Simulation summary

[ωB97M-V//ωB97X-D3(BJ)] the product complex of the gas-phase ligand exchange PtCl2(CO)2 + AlH3 → PtHCl(CO)2 + AlH2Cl, singlet (remark: not checked against measurements): 298 K enthalpy referenced to the isolated reactants = -180.1 kJ mol⁻¹
[r²SCAN-D4//ωB97X-D3(BJ)] reactant complex of the gas-phase abstraction Ir(acac)(cod) + H → Ir(CH3C(O)CHC(CH2)O)(cod) + H2, doublet; acac: acetylacetonate, cod: 1,5-cyclooctadiene (remark: not checked against measurements): 298 K enthalpy referenced to the isolated reactants = -137.6 kJ mol⁻¹
[PBE0-D3(BJ)//ωB97X-D3(BJ)] pre-reactive complex for the protonolysis reaction Ga(C2H5)3 + CH3OH → Ga(C2H5)2(CH3O) + C2H6 in the gas phase, singlet spin state (remark: not checked against measurements): 298 K enthalpy referenced to the isolated reactants = -48.0 kJ mol⁻¹
[r²SCAN-D4//ωB97X-D3(BJ)] pre-reactive complex for the silylation reaction ScCl3 + SiH2Cl2 → Sc(SiHCl2)Cl2 + HCl in the gas phase, singlet spin state (remark: not checked against measurements): 298 K enthalpy referenced to the isolated reactants = -65.0 kJ mol⁻¹
[ωB97M-V//ωB97X-D3(BJ) (ωB97X-V for some structures)] association complex formed by ReCl5 and Si2H6 in the gas phase before they exchange ligands to yield ReHCl4 and SiH3SiH2Cl, triplet spin state (remark: not checked against measurements; strong spin-orbit coupling is left out): 298 K enthalpy referenced to the isolated reactants = -9.1 kJ mol⁻¹
[ωB97M-V//ωB97X-D3(BJ)] intermediate of the gas-phase protolysis Ir(acac)(cod) + HI → Ir(cod)I + Hacac, singlet, whose only reacting bonds are the old Ir-O and the new Ir-I, off the path; Hacac: acetylacetone (enol), acac: acetylacetonate, cod: 1,5-cyclooctadiene (remark: not checked against measurements): 298 K enthalpy referenced to the isolated reactants = -90.8 kJ mol⁻¹
[r²SCAN-D4//ωB97X-D3(BJ)] product adduct in the gas-phase ligand-exchange reaction of Zn(CH3)2 with AlCl3 to give Zn(CH3)Cl and Al(CH3)Cl2, singlet spin state (remark: not checked against measurements): 298 K enthalpy referenced to the isolated reactants = -127.6 kJ mol⁻¹
[r²SCAN-D4//ωB97X-D3(BJ)] entrance-channel complex of the gas-phase Mo(CO)5 + B(OH)(OSiH3)2 → MoH(OB(OSiH3)2)(CO)5 reaction, singlet; second reactant: a molecular model of boron's hydroxyl; surface modeled: silica (remark: not checked against measurements): 298 K enthalpy referenced to the isolated reactants = -74.2 kJ mol⁻¹
[r²SCAN-D4//ωB97X-D3(BJ)] product complex of the gas-phase ligand exchange Ni(CH2CHCH2)Cp + SiH2Cl2 → NiHCp + SiHCl2CH2CHCH2, singlet spin state (remark: not checked against measurements): 298 K enthalpy referenced to the isolated reactants = -45.0 kJ mol⁻¹
[ωB97M-V//ωB97X-D3(BJ)] the reactant complex of the gas-phase reaction Al(CH3CH(CH3)O)(CH3)2 + Si(OCH3)(OSiH3)3 → Al(CH3O)(CH3)2 + Si(OSiH3)3(OCH(CH3)2), singlet; second reactant: a molecular model of a methoxy group; surface modeled: silica (remark: not checked against measurements): 298 K enthalpy referenced to the isolated reactants = -104.1 kJ mol⁻¹
[ωB97M-V//ωB97X-D3(BJ)] pre-reactive complex for the silylation reaction CuCl + Si2H6 → Cu(SiH3) + SiH3Cl in the gas phase, singlet spin state (remark: not checked against measurements): 298 K enthalpy referenced to the isolated reactants = -101.1 kJ mol⁻¹
[PW6B95-D3(BJ)//ωB97X-D3(BJ)] ligand-transfer intermediate in the gas-phase reaction NbF5 + AlH(CH3)2 → NbHF4 + Al(CH3)2F, 2S+1 = 1, both reactant-side and product-side bonds present (remark: not checked against measurements): 298 K enthalpy referenced to the isolated reactants = -136.7 kJ mol⁻¹
[PBE0-D3(BJ)//ωB97X-D3(BJ)] prereactive complex in the gas-phase abstraction reaction of NbF5 with CH3 forming NbF4 and CH3F, S = 1/2 (remark: not checked against measurements): 298 K enthalpy referenced to the isolated reactants = -20.3 kJ mol⁻¹
[PW6B95-D3(BJ)//ωB97X-D3(BJ)] reactant complex of the gas-phase ligand exchange Ir(acac)(CO)2 + Al(CH3)2Cl → IrCl(CO)2 + Al(acac)(CH3)2, singlet; acac: acetylacetonate (remark: not checked against measurements): 298 K enthalpy referenced to the isolated reactants = -65.7 kJ mol⁻¹
[PW6B95-D3(BJ)//ωB97X-D3(BJ)] product adduct in the gas-phase ligand-exchange reaction of AlH(CH3)2 with SiH2Cl2 to give AlH2(CH3) and SiHCl2CH3, singlet spin state (remark: not checked against measurements): 298 K enthalpy referenced to the isolated reactants = -50.5 kJ mol⁻¹
[r²SCAN-D4//ωB97X-D3(BJ)] the reactant complex of the gas-phase reaction Al(CH3)3 + SiH(OSiH3)3 → AlH(CH3)2 + Si(CH3)(OSiH3)3, singlet; second reactant: a molecular model of a hydride; surface modeled: silica (remark: not checked against measurements): 298 K enthalpy referenced to the isolated reactants = -57.2 kJ mol⁻¹
[ωB97M-V//ωB97X-D3(BJ)] product complex for the gas-phase abstraction reaction WO2Cl2 + H → WO2Cl + HCl, S = 1/2 (remark: not checked against measurements; strong spin-orbit coupling is left out): 298 K enthalpy referenced to the isolated reactants = -26.1 kJ mol⁻¹
[PBE0-D3(BJ)//ωB97X-D3(BJ)] ligand-transfer intermediate in the gas-phase reaction Ti(CH3)Cl3 + AlH3 → TiH(CH3)Cl2 + AlH2Cl, 2S+1 = 1, both reactant-side and product-side bonds present (remark: not checked against measurements): 298 K enthalpy referenced to the isolated reactants = -88.7 kJ mol⁻¹
[PBE0-D3(BJ)//ωB97X-D3(BJ)] pre-reactive complex for HfCl4 + Si(OH)(OSiH3)3 → Hf(OSi(OSiH3)3)Cl3 + HCl (gas phase), singlet; second reactant: a molecular model of a lone silanol; surface modeled: silica (remark: not checked against measurements): 298 K enthalpy referenced to the isolated reactants = -79.3 kJ mol⁻¹
[ωB97M-V//ωB97X-D3(BJ)] the reactant complex of the gas-phase reaction MoOF4 + SiCl(OSiH3)3 → MoOClF3 + SiF(OSiH3)3, singlet; second reactant: a molecular model of a chloride; surface modeled: silica (remark: not checked against measurements): 298 K enthalpy referenced to the isolated reactants = -54.1 kJ mol⁻¹
[r²SCAN-D4//ωB97X-D3(BJ)] reactant complex of the gas-phase reaction MoO2Br2 + Si(OH)(NH2)3 → MoO2(OSi(NH2)3)Br + HBr, singlet; second reactant: a molecular model of a silanol on nitride; surface modeled: silicon nitride (remark: not checked against measurements): 298 K enthalpy referenced to the isolated reactants = -74.4 kJ mol⁻¹
[PBE0-D3(BJ)//ωB97X-D3(BJ)] the reactant complex of the gas-phase abstraction Ir(EtCp)(chd) + OH → Ir(cyclo[C(CH2CH2)CHCHCHCH])(chd) + H2O, doublet; chd: 1,3-cyclohexadiene (remark: not checked against measurements): 298 K enthalpy referenced to the isolated reactants = -61.0 kJ mol⁻¹
[PW6B95-D3(BJ)//ωB97X-D3(BJ)] product complex of the gas-phase protolysis Ru(C2H5)Cp(CO)2 + CH3OH → Ru(C2H5)(CH3O)(CO)2 + CpH, singlet spin state (remark: not checked against measurements): 298 K enthalpy referenced to the isolated reactants = 109.2 kJ mol⁻¹
[PBE0-D3(BJ)//ωB97X-D3(BJ)] product adduct in the gas-phase ligand-exchange reaction of BBr3 with AlCl3 to give BBr2Cl and AlBrCl2, singlet spin state (remark: not checked against measurements): 298 K enthalpy referenced to the isolated reactants = -46.8 kJ mol⁻¹